First-principles data

[r2SCAN+rVV10] Tl13Sb5O2 (P-1), wavelength: 633, thickness: 10: b* (yellowness/blueness) = -3, chroma = 3, solar absorptance of a flat surface = 39 %, visible light transmission (VLT) at 10 nm film thickness = 15 %, width of the hyperbolic energy window = 0.00 eV, absolute reflectance anisotropy between polarizations at 633 nm = 8 points